Cd₃ZnS₄ in No. 215, at a pressure of 3 GPa
functional: B3LYP
computed bandgap: 2.8 eV

In₄PAs₂Sb in No. 82
functional: DFT-HSE06
computed bandgap: 0.5 eV

Ni₂GaSb in No. 187
functional: BLYP
computed bandgap: 0.0 eV

Rb6Te2SeS in P3
functional: DFT-HSE06
computed bandgap: 2.5 eV

Ca₂BiI in No. 166
functional: evGW0@r2SCAN
computed bandgap: 2.0 eV

LiNbO3-type MgTiO3 in R3c, -1% uniaxial strain along [11-20]
functional: DFT-PBEsol
computed bandgap: 3.5 eV
expt.: unstrained MgTiO3 (R-3): band gap 3.7 eV (298 K)

CaPtAgGe₂ in No. 22, lattice fixed to that of SrPtAgGe₂
functional: DFT-HSE06
computed bandgap: 0.0 eV

MgGaTlSe₂Te₂ in No. 5
functional: DFT-r2SCAN
computed bandgap: 0.8 eV

Nb₄Li₃ in No. 191
functional: vdW-DF-cx
computed bandgap: 0.0 eV

TiMoRu₆ in No. 123
functional: DFT-r2SCAN
computed bandgap: 0.0 eV

HfZrAu₂ in No. 99
functional: LAK
computed bandgap: 0.0 eV

BeZn₃S₂TeSe in No. 38
functional: DFT-r2SCAN
computed bandgap: 2.0 eV

Cu₂SnSb in No. 187
functional: DFT-r2SCAN
computed bandgap: 0.0 eV

NaLiSe in R-3m
functional: SCAN0
computed bandgap: 4.7 eV

Ca2CuGa in Fm-3m
functional: DFT-HSE06
computed bandgap: 0.0 eV

Cd₂HgZnS₃Se in No. 6
functional: DFT-PBEsol
computed bandgap: 0.5 eV